Calculated properties

Formula & Symmetry & Case & Theory & Result \\
\hline
CdSiAsP & #9 & absolute temperature 600 K & r²SCAN & frequency at 50% cumulative lattice thermal conductivity for 100 nm grains 45 cm⁻¹; frequency at 90% cumulative lattice thermal conductivity for 100 nm grains 160 cm⁻¹ \\
Ga2Li2GeS6 & #43 & - & r²SCAN & vibrational frequency with the highest IR intensity 218 cm⁻¹; intensity of the strongest IR band 471 km/mol; sum of infrared (IR) band intensities 3992 km/mol; largest ω_LO among the polar modes 426 cm⁻¹ \\